crystal	case	method	remark	net per-cycle Ir growth at 100 °C [atoms/nm²]	net per-cycle Ir growth at 200 °C [atoms/nm²]	net per-cycle Ir growth at 300 °C [atoms/nm²]	net per-cycle Ir growth at 400 °C [atoms/nm²]
thermal Ir ALD (CpIr(COD) + CH3OH) on Ir(211)	doses: 10 Pa for 2 s then 100 Pa for 10 s, with 5 s purges, cod: 1,5-cyclooctadiene	a mean-field microkinetic model on r²SCAN+rVV10//rev-vdW-DF2 (worse than guessing on published processes)	this model missed its lab check; every site acts as a step edge in the model; the model has no sink for the precursor's carbon, so any that stays limits growth; no growth of Ir, with solid C favoured; that may be false, as this functional puts deposition too far uphill	0.00	0.00	0.00	0.00